compound & space group & system & functional & result \\
\hline
orthorhombic Fe4Ba3Li2As6 & Fmmm & wavelength: 5000, thickness: 10 & r2SCAN, for the best-conducting or the mean polarisation & photon energy for an interband contribution of 1 to the imaginary permittivity (light polarized along the best-conducting direction or polarization-averaged) 0.44 eV \\
Li2Pb2O3 & I213 & - & HSE06, of the electrons alone, at long wavelengths & n_max − n_min 0.000; refractive index 2.401 \\